DFT results

Task: estimate the evGW0 result for orthorhombic ZnGeAsP (I212121).
Answer: calculated band gap Eg 1.74 eV

Task: estimate the r²SCAN+rVV10 result for a (001)-oriented surface of orthorhombic ZrSnS3 (Pnma).
Answer: ionization potential 5.74 eV